Compound & Case & Method & Remark & Result \\
\hline
glassy Na2Si2O5 & one H2O molecule, at one cell's bottleneck, in a ring of 4 Na, 2 Si and 6 O atoms, centred 1.45 Å from the nearest atom of the undisturbed glass, closest contact H to O 1.53 Å & transition-state theory on r²SCAN+rVV10 & not checked against measurements; a learned potential made the glass; bonds of the glass change; may hold only below about 10^-8 Pa; for the intact gas, which may also react with the glass; a lower path may be missing; uncertain by an order of magnitude or more; a real film may be far more permeable & log10 P at 25 °C for that cell (dilute-gas permeability P in mol/(m·s·Pa)) -11.5 \\
borosilicate glass with four B to 15 Si (modelled as Si30B8O72) & one HF molecule, at one cell's bottleneck, in a ring of 6 Si, 1 B and 7 O atoms, centred 2.13 Å from the nearest atom of the undisturbed glass, closest contact H to O 1.59 Å & transition-state theory on r²SCAN+rVV10 & not checked against measurements; the glass is a bond-switching model; may hold only below about 10^3 Pa; one of the path's saddles is unconfirmed, so the barrier may be too low; uncertain by an order of magnitude or more; a real film may be far more permeable & log10 P at 25 °C for that cell (dilute-gas permeability P in mol/(m·s·Pa)) -15.6 \\
amorphous TiO2 & one N2 molecule, at one cell's bottleneck, centred 1.57 Å from the nearest atom of the undisturbed glass, closest contact N to O 2.17 Å & transition-state theory on r²SCAN+rVV10 & not checked against measurements; a learned potential made the glass; bonds of the glass change; the gas only turns or shifts at the saddle; the barrier is only a lower bound for its path; a lower path may be missing; uncertain by an order of magnitude or more; a real film may be far more permeable & log10 P at 25 °C for that cell (dilute-gas permeability P in mol/(m·s·Pa)) -89.4; log10 P at 200 °C for that cell (dilute-gas permeability P in mol/(m·s·Pa)) -62.1; log10 P at 400 °C for that cell (dilute-gas permeability P in mol/(m·s·Pa)) -48.2 \\
glassy GeSe2 & one HF molecule, at one cell's bottleneck, in a ring of 13 Ge and 13 Se atoms, centred 2.9 Å from the nearest atom of the undisturbed glass, closest contact H to Se 2.40 Å & transition-state theory on r²SCAN+rVV10 & not checked against measurements; a learned potential made the glass; may hold only below about 10^4 Pa; uncertain by an order of magnitude or more; a real film may be far more permeable & log10 P at 25 °C for that cell (dilute-gas permeability P in mol/(m·s·Pa)) -11.1 \\
glassy TiSi2O6 & one CO2 molecule, at one cell's bottleneck, in a ring of 1 Ti, 7 Si and 8 O atoms, centred 1.98 Å from the nearest atom of the undisturbed glass, closest contact C to O 2.42 Å & transition-state theory on r²SCAN+rVV10 & not checked against measurements; a learned potential made the glass; may hold only below about 10^3 Pa; for the intact gas, which may also react with the glass; uncertain by an order of magnitude or more; a real film may be far more permeable & log10 P at 25 °C for that cell (dilute-gas permeability P in mol/(m·s·Pa)) -33.4 \\
amorphous Hf2Si2O5N2 & one H2O molecule, at one cell's bottleneck, centred 1.69 Å from the nearest atom of the undisturbed glass, closest contact H to O 1.40 Å & transition-state theory on r²SCAN+rVV10 & not checked against measurements; a learned potential made the glass; bonds of the glass change; may hold only below about 10^-5 Pa; for the intact gas, which may also react with the glass; the gas reacts beyond the saddle; a lower path may be missing; uncertain by an order of magnitude or more; a real film may be far more permeable & log10 P at 25 °C for that cell (dilute-gas permeability P in mol/(m·s·Pa)) -63.6 \\
amorphous Zr2Al2O7 & one H2 molecule & transition-state theory on PBE0-D3(BJ) on r²SCAN+rVV10 geometries & not checked against measurements; a learned potential made the glass; for the intact gas, which may also react with the glass; uncertain by an order of magnitude or more; a real film may be far more permeable; in some cells one of the path's saddles is unconfirmed, so the barrier may be too low, or a lower path may be missing, or the gas reacts beyond the saddle, or the gas only turns or shifts at the saddle & log10 permeability in mol/(m s Pa) at 25 °C (dilute-gas limit, median of 5 cells) -50.7; log10 permeability in mol/(m s Pa) at 200 °C (dilute-gas limit, median of 5 cells) -37.1; log10 permeability in mol/(m s Pa) at 400 °C (dilute-gas limit, median of 5 cells) -30.2 \\
glassy GeO2 & one H2O molecule, at one cell's bottleneck, in a ring of 9 Ge and 9 O atoms, centred 2.26 Å from the nearest atom of the undisturbed glass, closest contact H to O 1.86 Å & transition-state theory on r²SCAN+rVV10 & not checked against measurements; a learned potential made the glass; may hold only below about 10^-1 Pa; a lower path may be missing; uncertain by an order of magnitude or more; a real film may be far more permeable & log10 P at 25 °C for that cell (dilute-gas permeability P in mol/(m·s·Pa)) -13.5 \\
amorphous ZrSiO4 & one N2 molecule, at one cell's bottleneck, in a ring of 3 Zr, 4 Si and 7 O atoms, centred 1.59 Å from the nearest atom of the undisturbed glass, closest contact N to O 2.41 Å & transition-state theory on r²SCAN+rVV10 & not checked against measurements; a learned potential made the glass; uncertain by an order of magnitude or more; a real film may be far more permeable & log10 P at 25 °C for that cell (dilute-gas permeability P in mol/(m·s·Pa)) -59.8; log10 P at 200 °C for that cell (dilute-gas permeability P in mol/(m·s·Pa)) -43.4; log10 P at 400 °C for that cell (dilute-gas permeability P in mol/(m·s·Pa)) -35.0; log10 P at 900 °C for that cell (dilute-gas permeability P in mol/(m·s·Pa)) -26.5 \\
glassy GeS2 & one NH3 molecule, at one cell's bottleneck, in a ring of 11 Ge and 11 S atoms, centred 2.4 Å from the nearest atom of the undisturbed glass, closest contact H to S 2.24 Å & transition-state theory on r²SCAN+rVV10 & not checked against measurements; a learned potential made the glass; may hold only below about 10^-7 Pa; the barrier is only a lower bound for its path; a lower path may be missing; uncertain by an order of magnitude or more; a real film may be far more permeable & log10 P at 25 °C for that cell (dilute-gas permeability P in mol/(m·s·Pa)) -22.2 \\
amorphous SiBCN with 8% H (modelled as Si28B24N54C8H10) & one Xe atom, at one cell's bottleneck, in a ring of 5 Si, 4 B, 1 C and 8 N atoms, centred 1.65 Å from the nearest atom of the undisturbed glass, closest contact Xe to H 2.00 Å & transition-state theory on r²SCAN+rVV10 & not checked against measurements; the glass is a bond-switching model; uncertain by an order of magnitude or more; a real film may be far more permeable & log10 P at 25 °C for that cell (dilute-gas permeability P in mol/(m·s·Pa)) -47.4; log10 P at 200 °C for that cell (dilute-gas permeability P in mol/(m·s·Pa)) -35.2; log10 P at 400 °C for that cell (dilute-gas permeability P in mol/(m·s·Pa)) -29.1 \\
glassy Sc2O3 & one Ne atom, at one cell's bottleneck, in a ring of 5 Sc and 5 O atoms, centred 1.52 Å from the nearest atom of the undisturbed glass, closest contact Ne to Sc 2.18 Å & transition-state theory on r²SCAN+rVV10 & not checked against measurements; a learned potential made the glass; bonds of the glass change; one of the path's saddles is unconfirmed, so the barrier may be too low; a lower path may be missing; uncertain by an order of magnitude or more; a real film may be far more permeable & log10 P at 25 °C for that cell (dilute-gas permeability P in mol/(m·s·Pa)) -59.2; log10 P at 200 °C for that cell (dilute-gas permeability P in mol/(m·s·Pa)) -42.5; log10 P at 400 °C for that cell (dilute-gas permeability P in mol/(m·s·Pa)) -34.1 \\